DFT results

Crystal & Space group & System & Functional & Remark & Result \\
\hline
zinc at the asymmetric Σ9 (111)/($\bar{1}$$\bar{1}$5)[1$\bar{1}$0] tilt boundary in face-centered cubic copper & - & solute on the Cu site 3.2 Å away from the interface plane, boundary area of 1.00 nm² per solute atom & DFT-r2SCAN & this method missed its lab check & segregation energy relative to a substitutional site in bulk Cu (negative = favorable segregation) -0.05 eV \\
monoclinic O$_{2}$Zr & #14 & Ti$_{Zr}$–N$_{O}$ center, charge state +3, at the O site coordinated by 3 Zr at 2.05–2.16 Å & DFT-r2SCAN & such values missed their lab check & initial-state ΔBE(O 1s) vs. defect-free crystal (single atom at r = 1.5 Å from defect center) 2.91 eV; initial-state ΔBE(O 1s) vs. defect-free crystal (single atom at r = 1.9 Å from defect center) 2.54 eV; initial-state ΔBE(O 1s) vs. defect-free crystal (single atom at r = 2.2 Å from defect center) 0.91 eV; initial-state ΔBE(O 1s) vs. defect-free crystal (single atom at r = 2.5 Å from defect center) 0.78 eV; initial-state ΔBE(O 1s) vs. defect-free crystal (single atom at r = 2.9 Å from defect center) 0.82 eV; initial-state ΔE$_{B}$(O 1s), defective minus perfect crystal, for a single atom 3.2 Å from the defect centre (lower signed value of 2 site types there) 0.46 eV \\
α-Al2O3 & R-3c & Ga on Al's site next to Mg on Al's site, charge +1, spin 1, about C1 symmetry, nucleus: Mg with 6 O at 1.94 to 2.34 Å, part of the defect, 2.34 Å from the atom with the most spin & DD-PBE0 on HSE06 geometries & the isotropic part lacks core polarization & isotropic hyperfine constant a(²⁵Mg) 1.09 MHz; axial component b of the ²⁵Mg hyperfine tensor (A$_{∥}$ = A$_{iso}$ + 2b) -0.30 MHz \\
the reaction SiH2I2* → SiH2I* + I* on Si-terminated NiSi2(111) precovered with 5.2 CH2CHCH2 per nm² & - & 1.15 nm² cell & harmonic transition-state theory on RPBE//rev-vdW-DF2 & the surface itself rearranges; the layer has a lower arrangement that the search missed; the barrier may be too high, as the path starts above the reactants' lowest state; the layer rearranges into a higher form than its reference, and a lower one may exist; the search may have missed a lower arrangement of the layer; only an estimate, as no saddle converged & log10(k$_{rev}$/s⁻¹) at 300 °C, per site at unit coverages -1.6 \\
O$_{2}$Ti & #141 & anatase, uniaxial-stress tensile loading along [110] & DFT-r2SCAN & past the first instability in r2SCAN & minimum acoustic wave modulus ρv_min² (7.5% strain in tension) -245.0 GPa; minimum acoustic wave modulus ρv_min² (10% strain in tension) 49.9 GPa; minimum acoustic wave modulus ρv_min² (15% strain in tension) 34.1 GPa; minimum acoustic wave modulus ρv_min² (22.5% strain in tension) -10.5 GPa; minimum acoustic wave modulus ρv_min² (35% strain in tension) -102.5 GPa \\
HfO$_{2}$/SiO$_{2}$/Si(110) & - & O atom (bonded to 4 Hf at 2.10 to 2.38 Å; 2.7 Å from the defect's centre; 4.2 Å into the amorphous HfO2 from the SiO2/HfO2 interface nearest the channel's lower face) at an O vacancy (charge 0; 4.8 Å into the amorphous HfO2 from the SiO2/HfO2 interface nearest the channel's upper face) in a stack & r2SCAN ΔSCF on HSE06 geometries & atoms' shifts narrowly missed their lab check; one small model of the interface; not converged with the cell's size & O 1s binding energy shift with respect to the same atom without the defect 0.22 eV \\
amorphous multicomponent oxide with In, Ga and Zn cations in a mole ratio of 5:1:6 & - & O atom (bonded to 3 In and 1 Zn; 3.56 Å from the defect) at interstitial H (charge +1; as a hydroxyl; nearest metals Zn at 2.5 Å, Zn at 2.5 Å, Zn at 2.5 Å, Zn at 2.6 Å and Zn at 2.8 Å) & LAK on r2SCAN geometries & such values missed their lab check; a learned potential made the glass; includes a lasting rearrangement of the glass & ¹⁷O C_Q -1.76 MHz \\
ordered Hf$_{0.5}$Zr$_{0.5}$O$_{2}$ & #2 & point defect Se$_{O}$, ordered alloy, 2i site coordinated by 1 Hf, 2 Zr and 1 O, mean distance 2.20 Å & DFT-HSE06 & an unsure finite-size correction; the host's gap may be too narrow & (6+/4+) CTL above the VBM 0.92 eV; (6+/4+) CTL below the CBM 4.53 eV \\
the first intermediate in the aqueous cleavage of the Si-O bond of SiF3-OGa(OH)2(H2O) (a cluster model of a silicate of Ga) by HF & - & 3 further explicit waters, etchant at 1 mol/L, associative path; at this point: adduct & ωB97M-V/SMD//B3LYP-D4 & - & Si-O Wiberg bond order (bond to the leaving group) 0.79; central Si atomic charge (IAO) 2.03 e; IAO charge on the leaving O -1.03 e \\
pristine iridium (111) substrate & - & surface Ir atom (bonded to 9 Ir, and to W of the adsorbate; 0.2 Å above the adsorbate-free surface's top heavy atom; one of 2 alike) beside the adsorbed product of the step WCl4* → WCl3* + Cl* (earlier: WCl5 dissociates at its bond to Cl), surface coverage 0.98 nm⁻² & r2SCAN ΔSCF on r2SCAN+rVV10 geometries & its lab check passed, but had no case like this; the product may have lower forms & Ir 4f7/2 core-level binding energy relative to E$_{F}$ (calibrated against one experimental peak) 60.69 eV; Ir 4f7/2 BE shift from the substrate signal -0.12 eV; initial-state part of BE(Ir 4f7/2) − BE(substrate Ir 4f7/2) -0.31 eV; final-state relaxation term in BE(Ir 4f7/2) − BE(substrate Ir 4f7/2) 0.19 eV \\
beta-N$_{4}$Si$_{3}$ & - & point defect Tc$_{Si}$, total spin moment of 1 μB in the -2 charge state and 0 μB in the -3 charge state, with a metastable structure in the -3 charge state & DFT-HSE06 & one charge is never the lowest (negative U) & (2-/3-) CTL above the VBM 5.66 eV; (2-/3-) CTL below the CBM 0.11 eV \\
ordered Ga$_{0.75}$Al$_{0.25}$P & #215 & point defect Ag$_{Al}$, chemically ordered alloy & DFT-HSE06 & - & lowest thermodynamically stable charge state -2 e \\
ferroelectric orthorhombic HfO$_{2}$ & - & Y$_{Hf}$–La$_{Hf}$ center, charge -1, spin 1/2, about C1 symmetry, nucleus: Y with 7 O at 2.14 to 2.40 Å, part of the defect, 2.23 Å from the atom with the most spin & DFT-HSE06 & this charge is never the stable one; the electron may be partly the host's own & integrated spin magnetization in the atom's Voronoi volume -0.006 electrons; N$_{s}$↑ − N$_{s}$↓ in the atom's PAW sphere -0.002 electrons; p-projected spin magnetization within the atom's PAW sphere -0.004 electrons; d-projected spin magnetization within the atom's PAW sphere -0.007 electrons; f-orbital spin population in the atom's PAW sphere 0.002 electrons \\
reaction dmap* → CH3N(CH3)CH2C(CH3)O* + H* on Al/Cu-terminated θ-CuAl2(101) & - & dmap: 1-dimethylamino-2-propoxide & harmonic transition-state theory on r2SCAN+rVV10//rev-vdW-DF2 & the same calculation in rev-vdW-DF2 missed its lab check on barriers; the barrier may be too low, as DFT didn't follow the whole path & log₁₀ of the forward rate constant k$_{f}$ (s⁻¹) at 200 °C -2.6; log₁₀ of the forward rate constant k$_{f}$ (s⁻¹) at 300 °C 0.2; log₁₀ of the forward rate constant k$_{f}$ (s⁻¹) at 400 °C 2.2; log10(k$_{rev}$/s⁻¹) at 300 °C, per site at unit coverages 3.3 \\
the reaction Ru(dmpd)2* → Ru(CH3C(CH2)CHC(CH2)CH2)(dmpd)* + H* on Ru(10-15) precovered with 1.2 dmpd per nm² & - & 1.69 nm² cell, dmpd: 2,4-dimethylpentadienyl & harmonic transition-state theory on r2SCAN+rVV10//rev-vdW-DF2 & the same calculation in rev-vdW-DF2 missed its lab check on clean surfaces' barriers; an adsorbed state may be short-lived; may be too fast, as any rise to the separated fragments isn't counted & log₁₀ of the forward rate constant k$_{f}$ (s⁻¹) at 200 °C 11.0; log₁₀ of the forward rate constant k$_{f}$ (s⁻¹) at 300 °C 11.3; log₁₀ of the forward rate constant k$_{f}$ (s⁻¹) at 400 °C 11.5 \\
solid Cr(C5Me5)(C6H10)(NO) (C6H10 has SMILES C=C(C)C(=C)C) & - & molecular crystal, space group P21/c, Z = 4 in the primitive cell & r2SCAN+rVV10//rev-vdW-DF2 & the same calculation in rev-vdW-DF2 missed its lab check on differences between like compounds & energy of sublimation in the static-lattice approximation 116.0 kJ mol⁻¹; Δ$_{sub}$H at 298 K (approximated by static Δ$_{sub}$E − 2RT) 111.1 kJ mol⁻¹ \\
p(2×2) buckled-dimer model of the bare Si$_{0.5}$Ge$_{0.5}$(100) surface & - & recoil ejection of Ge from the surface, single trajectory, Ge bonded to 3 Si atoms of the slab and 0.05 Å lower than the highest atom, given 8.459 eV of kinetic energy along the outward normal, 1.22 nm² supercell, T = 0 K & r2SCAN molecular dynamics & - & potential energy change at 115.92 fs 6.18 eV; potential energy change at 147.72 fs 6.39 eV; potential energy change at 179.51 fs 6.66 eV \\
the aqueous cleavage of the Cd-S bond of Cd(OH)(H2O)2-SH (a cluster model of CdS) by H3PO4 & - & 3 further explicit waters, etchant at 1 mol/L, direct path with no adduct & r2SCAN-D4/SMD//B3LYP-D4 & this method missed its lab check; the change with temperature is unreliable; the metal has fewer neighbors than in many solids, so may react far more easily than its film; the metal may hold too few waters; ωB97M-V's barriers on metals are below measured ones & decadic logarithm of the Eyring–Polanyi rate per bond in s⁻¹ at 80 °C with etchant at 1 mol dm⁻³ 5.8; decadic logarithm of the Eyring–Polanyi rate per bond in s⁻¹ at 160 °C with etchant at 1 mol dm⁻³ 7.3 \\
SiO$_{2}$(101) (α-cristobalite, 4.9 single silanols/nm²) & - & reaction O-Sn(NMe2)2(OH)* + H2O → O-Sn(NMe2)(OH)2* + HNMe2 (co-reactant's ligand exchange; following O-H* + Sn(NMe2)4 → O-Sn(NMe2)3* + HNMe2 and then O-Sn(NMe2)3* + H2O → O-Sn(NMe2)2(OH)* + HNMe2; the grafted Sn is bonded to one O of the surface), A$_{cell}$ = 1.63 nm² & HSE06-D3(BJ)//r2SCAN+rVV10 with a ωB97M-V cluster correction & not checked against measurements & reactant adsorption energy (negative if bound) -0.78 eV; reaction energy from separated reactants to separated products -0.19 eV; ΔE$_{rxn}$ from separated reactants to products still adsorbed on the surface -1.39 eV; desorption energy E$_{des}$ of the gaseous product 1.21 eV \\
Gd-doped tetragonal (P42/nmc) Hf$_{0.5}$Zr$_{0.5}$O$_{2}$ with Gd on 12.5% of cation sites and compensating vacancies on 3.12% of O sites & - & in-plane cell vectors of the polar phase's (001) plane scaled by -2% biaxial strain, own orientation of lowest energy, one special quasi-random Hf$_{14}$Zr$_{14}$Gd$_{4}$O$_{62}$ cell & HSE06 on r2SCAN+rVV10 geometries & not checked against measurements; the tetragonal cell is distorted, and is tetragonal only on average; nearer to cubic than to tetragonal; 4f levels left out & offset of the highest occupied level from that of the polar Pca2_1 film, aligned at the anions 0.06 eV; E$_{CBM}$ − E$_{CBM}$(polar Pca21 film), aligned at the anions 0.20 eV \\
HfSiO4 & I41/amd & La on Hf's site next to Y on Hf's site, in its lowest form at each charge & DFT-HSE06 & the supercell may bias an open shell's anisotropy; not checked against measurements & rate of change of formation energy with (001) in-plane biaxial tensile strain at charge 0 -434 meV/%; rate of change of the formation energy with uniaxial-stress tensile strain along [100], q = 0, lowest value over orientations -208 meV/%; highest slope of formation energy vs. tensile strain among defect orientations, uniaxial stress along [100], charge 0 -206 meV/% \\
free-standing (110)-cut membrane of rutile-structured TiO$_{2}$ (P42/mnm) comprising 6 cationic layers & - & unpassivated slab, 2×1 in-plane supercell, 1 Hf in place of Ti per 38 Å², dopants mid-slab & r2SCAN+rVV10 & not checked against measurements; the k-mesh can miss a band edge & ionization potential (IP) at the face with the higher vacuum level 7.72 eV; IE (lower-E$_{vac}$ face) 7.50 eV; E$_{vac}$ − E$_{CBM}$ at the surface with the higher vacuum level 5.47 eV; electron affinity E$_{ea}$ of the termination with the lower vacuum energy 5.25 eV; calculated bandgap (counting any surface states) 2.25 eV \\
pristine (111) facet of Pt & - & ordered monolayer of the phosphonic acid C6H6F9O3P (R-PO(OH)2 → RPO3H* + ½ H2, R = 1H,1H,2H,2H-perfluorohexyl) & optB88-vdW on rev-vdW-DF2 geometries & not checked against measurements; a small difference, which magnifies errors & grafting energy per additional molecule between grafting densities of 2.50 and 3.00 nm⁻² (negative = favourable) -1.7 eV; grafting energy per additional molecule between grafting densities of 3.00 and 3.75 nm⁻² (negative = favourable) -1.8 eV \\
zircon-type O$_{4}$SiZr & - & Vac$_{Zr}$–P$_{Si}$ center, defect charge of -1 & DFT-r2SCAN & - & mean Bader charge on 2 O atoms at 1.4 Å from the defect centre -1.46 e; mean Bader charge on 2 O atoms at 2.5 Å from the defect centre -1.43 e; mean Bader charge on 2 O atoms at 2.8 Å from the defect centre -1.48 e; net Bader charge of one oxygen atom located 2.9 Å from the center of the defect, for the lower-valued of 2 kinds of site there -1.43 e; Bader charge of one O atom 2.9 Å from the defect center (higher value of the 2 types at that distance) -0.79 e; Bader charge of one Zr atom 3.3 Å from the defect center 2.75 e \\
amorphous In-Zn oxide (In:Zn = 1:5) & - & Zn atom (bonded to 4 O; 3.99 Å from the defect) at interstitial H (charge -1; as H on metal; nearest metals Zn at 1.6 Å, In at 1.9 Å, Zn at 2.2 Å, Zn at 3.1 Å and In at 3.2 Å) & DFT-r2SCAN & not checked against measurements; a learned potential made the glass; usually not the lowest form at this charge; includes a lasting rearrangement of the glass; without the cell's charged background, about 0.2 eV higher per unit of positive charge; with the core hole its sign may differ & Zn 1s binding energy shift in the initial-state approximation, relative to the Zn mean in the pristine film 0.22 eV; defect-induced initial-state shift in the Zn 1s binding energy of the same atom 0.12 eV \\
InP & - & Si$_{In}$–C$_{P}$ center, most favourable atomic arrangement for each defect charge & DFT-HSE06 & - & formation energy change ΔE$_{form}$ of the defect in charge state 0 for a -1.5% hydrostatic change in cell volume -284 meV; formation energy change ΔE$_{form}$ of the defect in charge state 0 for a +1.5% hydrostatic change in cell volume 272 meV; formation energy shift for q = 0 under -2% in-plane biaxial strain on (001), energetically preferred orientation -349 meV; formation energy shift for q = 0 under +2% in-plane biaxial strain on (001), energetically preferred orientation 339 meV; change in defect formation energy at -1% strain under uniaxial stress along [110] for charge state 0, most favorable orientation -95 meV; change in defect formation energy at +1% strain under uniaxial stress along [110] for charge state 0, most favorable orientation 75 meV \\
a-InGaZnO$_{4}$ (cooling rate 3 K/ps) & - & O atom (of a hydroxyl; neighbours Ga at 1.91 Å (which has 4 O), Ga at 1.93 Å (4 O); H at 0.980 Å; 0.98 Å from the defect) at interstitial H (charge -1; as a hydroxyl; nearest metals Ga at 2.4 Å, Ga at 2.4 Å, Zn at 2.6 Å, Ga at 3.2 Å and Ga at 3.3 Å) & r2SCAN ΔSCF & a learned potential made the glass; it may ionize in a larger cell; metals trap two of the electrons, and in HSE06 such forms are almost never as stable as charge +1; without the cell's charged background, about 0.2 eV higher per unit of positive charge & O 1s chemical shift in binding energy, referenced to the average of all O sites in the defect-free film 1.99 eV \\
Ca at the Σ5 (210)[001] symmetric tilt grain boundary in bcc Mo & - & one solute atom per 0.89 nm² & RPBE & the same calculation in r2SCAN missed its lab check & minimum segregation energy over all sites, relative to a substitutional site in bulk Mo (negative if bound) -1.43 eV \\
IrCl(CO)3 + SiH2I2 → IrI(CO)3 + SiH2ClI (gas-phase ligand exchange) & - & - & ωB97X-D3(BJ) & - & activation entropy at 298 K and 1 bar relative to the separated reactants on the singlet surface -184.8 J/(mol K); ZPE(TS) − ΣZPE(isolated reactants) for the singlet path 2.5 kJ mol⁻¹ \\
amorphous multicomponent oxide with In, Ga and Zn cations in a mole ratio of 2:1:3 & - & O atom (bonded to 3 In and 1 Ga; 2.75 Å from the defect) at interstitial H (charge +1; as a hydroxyl; nearest metals In at 2.5 Å, In at 2.6 Å, Ga at 2.6 Å, Zn at 2.7 Å and In at 2.7 Å) & DFT-r2SCAN & not checked against measurements; a learned potential made the glass; without the cell's charged background, about 0.2 eV higher per unit of positive charge; with the core hole its sign may differ & O 1s binding energy shift in the initial-state approximation, relative to the O mean in the pristine film 0.20 eV; defect-induced initial-state shift in the O 1s binding energy of the same atom 0.05 eV \\
cyclo[CH(SiI)CHCHCHCH](ads) → cyclo[CH(Si)CHCHCHCH](ads) + I(ads) over Si-terminated Mo$_{5}$Si$_{3}$ (110) & - & - & harmonic transition-state theory on optB88-vdW//rev-vdW-DF2 & the same calculation in rev-vdW-DF2 missed its lab check on barriers; a bond is so stretched that an adsorbate may be little more than its pieces; the barrier may be far too high, as the path may not begin at the reactant's lowest pose & log₁₀ of the forward rate constant k$_{f}$ (s⁻¹) at 200 °C 8.0; log₁₀ of the forward rate constant k$_{f}$ (s⁻¹) at 300 °C 8.9; log₁₀ of the forward rate constant k$_{f}$ (s⁻¹) at 400 °C 9.5 \\
Si–Si bond oxidation by H$_{2}$O$_{2}$ in the presence of NH$_{3}$ in water (SiH$_{2}$F-SiH$_{3}$ cluster model of Si) & - & microsolvated with 3 more H2O, 1 mol/L etchant, pre-formed etchant complex, alternative route, oxidation in several steps & r2SCAN-D4/SMD//B3LYP-D4 & this method missed its lab check & effective activation Gibbs energy at 25 °C (maximum rise above the lowest preceding minimum, reactants included) 20.5 kJ mol⁻¹ \\